BN (boron nitride) [#216], -1% uniaxial strain parallel to [001] | r2SCAN | calculated band gap 4.8 eV; vs observed: unstrained BN (cubic, F-43m): band gap = 6.0 eV
AlSc2Mg [#225], in the MgY2Al lattice | WC | calculated band gap 0.0 eV